DFT results

Crystal & Symmetry & Functional & Result \\
\hline
In2Nb3Se4S2 & P-6m2 & r2SCAN+rVV10 & shortest Nb–S bond length 2.51 Å; shortest Nb–Se bond length 2.59 Å; shortest In–S bond length 3.07 Å \\
C10H16O4S2 & P-1 & r2SCAN+rVV10 & shortest C–H bond length 1.09 Å; shortest C–O bond length 1.21 Å; shortest C–S bond length 1.81 Å \\
tetragonal Mn2NiGa & I-4m2 & r2SCAN & shortest Mn–Ga bond length 2.59 Å; NN Mn–Mn separation 2.59 Å; shortest Mn–Ni bond length 2.59 Å \\
Rh3PdIn4 & R-3m & r2SCAN & shortest Rh–In bond length 2.77 Å; shortest Pd–In bond length 2.80 Å \\
Sc₈Si₃Te₄Se & R-3m & r2SCAN & shortest Sc–Si bond length 2.69 Å; shortest Sc–Se bond length 2.78 Å; shortest Sc–Te bond length 2.93 Å \\
cesium molybdenum sulfide (Cs₂Mo₁₅S₁₉) & R-3c & r2SCAN & shortest Mo–S bond length 2.40 Å; shortest Cs–S bond length 3.33 Å \\
bismuth scandium telluride (BiSc₃Te₂) & I4/mmm & r2SCAN+rVV10 & shortest Sc–Te bond length 2.94 Å; shortest Bi–Sc bond length 2.95 Å \\
MgAu₇Ga₂Bi₂ intermetallic & C2/m & r2SCAN & shortest Au–Ga bond length 2.50 Å; shortest Au–Bi bond length 2.89 Å; NN Au–Au separation 2.91 Å; shortest Mg–Au bond length 2.91 Å \\
Sr₄P₂IBr & R-3m & r2SCAN+rVV10 & shortest Sr–P bond length 3.00 Å; shortest Sr–Br bond length 3.34 Å; shortest Sr–I bond length 3.51 Å \\
Pd₅Zn intermetallic & C2/m & r2SCAN & shortest Pd–Zn bond length 2.68 Å; NN Pd–Pd separation 2.70 Å \\
calcium indium antimonide (Ca₄InSb) & P4/mmm & r2SCAN & shortest Ca–In bond length 3.23 Å; shortest Ca–Sb bond length 3.31 Å \\
Pd₉Pt₂Bi intermetallic & P4/mmm & r2SCAN & shortest Pd–Pt bond length 2.73 Å; NN Pd–Pd separation 2.76 Å; shortest Pd–Bi bond length 2.83 Å \\
La2GaAs & Cmcm & r2SCAN+rVV10 & NN Ga–Ga separation 2.66 Å; shortest La–As bond length 3.02 Å \\
lanthanum zirconium selenide (La₂ZrSe₅) & Pnma & r2SCAN+rVV10 & shortest Zr–Se bond length 2.69 Å; shortest La–Se bond length 3.02 Å \\
Ca₂Ni₄Ge₃Si & P-4m2 & r2SCAN & shortest Ni–Ge bond length 2.35 Å; shortest Ni–Si bond length 2.35 Å; shortest Ca–Ni bond length 3.09 Å \\
Zr5Bi3 & P63/mcm & r2SCAN & NN Zr–Zr separation 2.93 Å; shortest Zr–Bi bond length 2.95 Å \\